DFT results

Within PBEsol, a neutral Rh monovacancy (VRh) (4-fold site) in tetragonal B₂FeRh₅Ti₂ (space group P4/mbm) (40-atom supercell) (remark: doubtful) is found to have a spin polarisation of the electronic states near the Fermi level of -28.28 % and a total magnetic moment per cell of 15.67 μB.